[ωB97M-V//ωB97X-D3(BJ)] dissociative electron attachment to gas-phase GaF₂I yielding F⁻ and GaFI (remark: not checked against measurements): thermochemical threshold Eth(0 K) = 1.70 eV
[ωB97M-V//ωB97X-D3(BJ)] gas-phase dissociative ionization e⁻ + nHexNH2 → CH3CH2CH2CH2CH2CH2NH + H⁺ + 2 e⁻, parent molecule: hexylamine: thermochemical threshold Eth(0 K) = 17.66 eV
[ωB97M-V//ωB97X-D3(BJ)] F-loss channel forming CuCl⁻ in DEA to gaseous CuFCl (remark: not checked against measurements): thermochemical threshold Eth(0 K) = 2.03 eV
[r2SCAN-D4//ωB97X-D3(BJ)] the gas-phase dissociative electron attachment e⁻ + CMe2 → CMe + CH3⁻ (remark: not checked against measurements; a ground state's spin is unsure): thermochemical threshold Eth(0 K) = 3.42 eV
[ωB97M-V//ωB97X-D3(BJ)] gas-phase dissociative ionization e⁻ + MoO2Cl(OEt) → MoOCl(OEt)⁺ + O + 2 e⁻ (remark: not checked against measurements): thermochemical threshold Eth(0 K) = 14.22 eV
[ωB97M-V//ωB97X-D3(BJ)] the gas-phase dissociative ionization e⁻ + Ir(EtCp)(CO) → Ir(EtCp)⁺ + CO + 2 e⁻ (remark: not checked against measurements; a ground state's spin is unsure): thermochemical threshold Eth(0 K) = 8.97 eV
[CCSD(T)//ωB97X-D3(BJ)] the gas-phase dissociative electron attachment e⁻ + SiH3Cl → SiH2Cl⁻ + H (remark: not checked against measurements): thermochemical threshold Eth(0 K) = 2.06 eV
[ωB97M-V//ωB97X-D3(BJ)] gas-phase dissociative ionization e⁻ + SnMe(CF3) → SnMe + CF3⁺ + 2 e⁻ (remark: not checked against measurements): thermochemical threshold Eth(0 K) = 11.44 eV
[r2SCAN-D4//ωB97X-D3(BJ)] the gas-phase dissociative ionization e⁻ + MoCl4(NCMe) → MoCl3(NCMe) + Cl⁺ + 2 e⁻, NCMe: acetonitrile (remark: not checked against measurements): thermochemical threshold Eth(0 K) = 16.63 eV
[r2SCAN-D4//ωB97X-D3(BJ)] gas-phase dissociative ionization e⁻ + InCl2(OSiMe3) → InCl(OSiMe3)⁺ + Cl + 2 e⁻ (remark: not checked against measurements): thermochemical threshold Eth(0 K) = 11.18 eV
[PBE0-D3(BJ)//ωB97X-D3(BJ)] the gas-phase dissociative ionization e⁻ + GaH2(OMe) → GaH2⁺ + OCH3 + 2 e⁻ (remark: not checked against measurements): thermochemical threshold Eth(0 K) = 10.84 eV
[r2SCAN-D4//ωB97X-D3(BJ)] gas-phase dissociative ionization e⁻ + Fe(chd)(CO)2 → Fe(chd)(CO) + CO⁺ + 2 e⁻, chd: 1,3-cyclohexadiene (remark: not checked against measurements; the double hybrid and the other functionals disagree; a ground state's spin is unsure): thermochemical threshold Eth(0 K) = 15.60 eV
[PBE0-D3(BJ)//ωB97X-D3(BJ)] gas-phase ion-pair formation e⁻ + SiF3(OtBu) → SiF3⁻ + OtBu⁺ (rearranged) + e⁻ (remark: not checked against measurements): thermochemical threshold Eth(0 K) = 8.85 eV
[ωB97M-V//ωB97X-D3(BJ)] the gas-phase dissociative ionization e⁻ + TaMeCl4 → TaCl4⁺ + CH3 + 2 e⁻ (remark: not checked against measurements): thermochemical threshold Eth(0 K) = 9.54 eV
[PBE0-D3(BJ)//ωB97X-D3(BJ)] the gas-phase ion-pair formation e⁻ + IrBr(CO) → IrBr⁻ + CO⁺ + e⁻ (remark: not checked against measurements; a ground state's spin is unsure): thermochemical threshold Eth(0 K) = 14.84 eV
[CCSD(T)//ωB97X-D3(BJ)] electron-induced cleavage of a free Zn(SiH₃)₂ molecule into neutral Zn(SiH₃), the SiH₃⁺ fragment ion and 2 outgoing electrons (remark: not checked against measurements): thermochemical threshold Eth(0 K) = 10.99 eV